Simulation summary

monoclinic MgZnSe$_2$ (Cm, No. 8) by r²SCAN+rVV10 -> conduction-band density-of-states effective mass 0.18 m0, 300 K effective density of conduction-band states N$_C$ 1.8e+18 cm⁻³, energy separation between the two lowest conduction bands 1.04 eV, effective mass (holes) 0.98 m0, hole DOS effective mass 2.3 m0, valence-band effective DOS at 300 K 8.7e+19 cm⁻³